Computed values

* Pd2Ti3 (I4/mmm, no. 139): HSE06 hybrid DFT (remark: doubtful: it includes the strain energy of another functional's geometry) formation energy per atom -0.47 eV atom⁻¹